Simulation summary

Crystal & Space group & Case & Method & Remark & Result \\
\hline
FeCoSi & Pnma & under biaxial strain of -1.2% in the (010) plane & DFT (PBEsol) & doubtful: the cells may be in different spin or electronic states, so their differences needn't come from the stated change & N(E) within ~0.4 eV of E$_F$ 1.164 states/eV per atom; spin polarization around the Fermi energy -16.08 %; highest spin magnetic moment among all atomic sites 0.566 Bohr magnetons; elastic strain energy 0.369 meV per atom; mean in-plane stress σ$_∥$ (positive = tensile) -4.997 GPa \\
SrPtPb & P2$_1$3 & - & r2SCAN meta-GGA & - & enthalpy of formation -0.71 eV/atom \\
Mo$_4$AgGeC$_2$ & P$\bar{6}$m2 & - & r2SCAN+SOC & - & enthalpy of formation 0.04 eV/atom \\
PtZr$_3$Se$_6$Te$_2$ & P3m1 & pressure: 4.5 GPa & vdW-DF-cx & - & calculated band gap E$_g$ 0.00 eV \\